Task: estimate the r2SCAN+rVV10 result for the cubic La (110)/cubic LaAlO₃ (110) interface.
Answer: closest atomic contact across the interface 2.54 Å and interface dipole potential step ΔV -0.0644 eV

Q: What does r2SCAN+rVV10 give for Fm-3m TaN(100) on Pca21 HfO2(100)?
A: The closest atomic contact across the interface is 2.08 Å and the interface dipole potential step ΔV is -1.09 eV.

Task: estimate the r2SCAN+rVV10 result for the V₃B₂ (100)/SnF₄ (001) interface.
Answer: closest atomic contact across the interface 1.99 Å and interface dipole potential step ΔV -2.49 eV

Task: estimate the r2SCAN+rVV10 result for the NdZn (110)/YBO₃ (100) interface.
Answer: closest atomic contact across the interface 2.43 Å and interface dipole potential step ΔV 1.20 eV